HSE06 run on YPdAs2 (P4/nmm), (100) surface, 12.0 Å film (remark: doubtful: it includes the strain energy of another functional's geometry) finished: surface energy = 0.98 J/m2
SG4 run on Mg2Zr3Pd3 (P63/mcm, hexagonal) finished: density of states within about 0.4 eV of the Fermi level = 0.811 states/eV per atom
r2SCAN run on Ti3Pt4Si4 (C2/m, monoclinic), neutral Ti-site vacancy (VTi) (14-fold site), 33-atom cell finished: mean outward shift of the defect site's first shell of neighbours = -0.010 Å, largest shift of a host atom = 0.093 Å
rVV10 run on CdI2-type silicon disulfide finished: shear modulus (Hill average) = 29.61 GPa, Young's modulus (Hill average) = 73.11 GPa, elastic constant C11 = 186.4 GPa, elastic constant C12 = 43.76 GPa, elastic constant C13 = 9.78 GPa, elastic constant C33 = 37.95 GPa
rVV10 run on W3ReS7Se (P3m1, trigonal), Te substituting for S (TeS) (site 7 of 7), 1 in 21 finished: density of states within about 0.4 eV of the Fermi level = 0.227 states/eV per atom
HSE12 run on CaAu3Zn3 (P63/m, hexagonal) finished: calculated band gap = 0.00 eV
r2SCAN run on ZrPdSb (Pnma, orthorhombic), (001) facet, 15.8 Å film finished: work function = 3.72 eV
PBEsol run on Sc2Al3SiGe (Cm, monoclinic) finished: bulk modulus = 97 GPa
HISS run on SrNi2Ge (R-3m), (11-20) surface, 8.2 Å film finished: density of states within about 0.2 eV of the Fermi level = 0.536 states/eV per atom
rev-vdW-DF2 run on β-indium monoselenide, Ti substituting for In (TiIn), 1 in 16 finished: substitution energy = 0.12 eV
PBEsol run on YAu2In, (110) film, about 7 Å thick finished: density of states within about 0.2 eV of the Fermi level = 0.469 states/eV per atom
HISS run on Fe3N2 (Pnma, orthorhombic), (001) facet, 16.5 Å film finished: largest spin moment on one atom = 3.453 μB